Crystal; Symmetry; Theory; Result
BaSF6; No. 5; DFT-r2SCAN; "optical dielectric constant 2.43; optical refractive index 1.56; linear birefringence 0.112; sub-bandgap reflectance 0.047; optical polarizability 9.28 Å³ per formula unit; maximum polar-mode LO frequency ω_LO 804 1/cm"
LaY3S6; No. 11; r²SCAN + SOC; intrinsic electron or hole concentration at 900 K 1.3e+16 cm^-3